First-principles data

Compound	Space group	Functional	B0 [GPa]
PtAgHg3Cu3	Pmmm	DFT-PBEsol	131
Al5NAs3Sb	Cm	PET-OMAD-S (machine-learned potential)	73
Cs3AlGa2Bi3H3	R3	DFT-PBEsol	23
BaMgCuAs₂	I-4m2, no. 119	MACE-MPA-0 (machine-learned potential)	40